Calculated properties

a-InGaZnO (In:Ga:Zn = 1:4:1), 102 O atoms, melt-quench model no. 7, without defects | r²SCAN (remark: not checked against measurements; a learned potential made the glass) | σ of the initial-state O 1s CLS over atoms: 0.39 eV | most negative O 1s core-level binding-energy shift from the average (initial-state approximation): -0.88 eV | highest initial-state O 1s binding energy minus the mean for the same atoms: 1.22 eV
amorphous In-Ga-O with In:Ga = 1:5, 108 O atoms, melt-quench model no. 5, without defects | r²SCAN (remark: not checked against measurements; a learned potential made the glass) | σ of the initial-state O 1s CLS over atoms: 0.36 eV | most negative O 1s core-level binding-energy shift from the average (initial-state approximation): -0.90 eV | highest initial-state O 1s binding energy minus the mean for the same atoms: 0.70 eV